DFT results

Formula, Symmetry, Case, measured, Functional, Remark, Result
rhombohedral tungsten disulphide, -, "2D sheet, 4 ML", -, r²SCAN+rVV10, -, harmonic mean of the directional hole effective masses 0.723 m_e
Al7GaTe4Se4, "R3m, No. 160", -, -, PBE+D3(BJ), -, harmonic mean of the directional hole effective masses 0.311 m_e; mixing enthalpy with respect to R3m Al2TeSe and R3m Ga2TeSe 3.418 meV atom⁻¹
sodium tetraselenophosphate, "P-421c, No. 114", -, -, PBE, -, harmonic mean of the directional hole effective masses 0.813 m_e
Al12P9SbAs2, "Cm, No. 8", -, -, PBE, -, harmonic mean of the directional hole effective masses 0.327 m_e; mixing enthalpy with respect to R3m Al4P3As and R3m Al4P3Sb -0.804 meV atom⁻¹
MoW3Se2Te6, Pmm2, -, -, GLLB-SC, -, harmonic mean of the directional hole effective masses 0.568 m_e
Li6VBr2Cl6, "Fm-3m, No. 225", -, -, LDA, -, harmonic mean of the directional hole effective masses 4.893 m_e; largest local magnetic moment (spin contribution) 2.539 μ_B; mixing enthalpy with respect to Fm-3m Li6VCl8 and Fm-3m Li6VBr8 14.35 meV atom⁻¹
YScTaNbO8, "P2, No. 3", -, -, PBE, -, harmonic mean of the directional hole effective masses 2.027 m_e
BiSbSeTe2, "Pm, No. 6", -, -, r²SCAN+D3(BJ), -, harmonic mean of the directional hole effective masses 0.075 m_e
hafnium zirconium tin sulfide (HfZrSn2S8), "C2/m, No. 12", -, -, PBEsol, -, harmonic mean of the directional hole effective masses 0.346 m_e; mixing enthalpy with respect to Imma ZrSnS4 and Imma HfSnS4 0.137 meV atom⁻¹
magnesium tin lead oxide (Mg4SnPbO8), "F-43m, No. 216", -, -, PBEsol+D3(BJ), doubtful, harmonic mean of the directional hole effective masses 0.523 m_e
zinc-blende indium(III) phosphide, -, -, hole mass 0.64 m_e, WC, -, harmonic mean of the directional hole effective masses 0.105 m_e
Mg3SnPb2S3Se3, Cm, -, -, PBE, -, harmonic mean of the directional hole effective masses 0.286 m_e; mixing enthalpy with respect to R3m MgPbSSe and R3m MgSnSSe 0.284 meV atom⁻¹
Si2GeO6, "C222, No. 21", -, -, PBEsol, doubtful, harmonic mean of the directional hole effective masses 3.014 m_e
antimony(III) sulfide, "R-3m, No. 166", -, -, PBE+D3(BJ), doubtful: the gap is so narrow that the bands may be inverted, harmonic mean of the directional hole effective masses 0.258 m_e
ordered PbS0.8Se0.2, "I4/mmm, No. 139", -, -, RPBE, doubtful: the gap is so narrow that the bands may be inverted, harmonic mean of the directional hole effective masses 0.104 m_e
ordered AlP0.5As0.5, "R3m, No. 160", -, -, PBE, -, harmonic mean of the directional hole effective masses 0.277 m_e; GH 43.11 GPa; Young's modulus E in the Hill approximation 108.5 GPa; C11 140.0 GPa; C12 46.29 GPa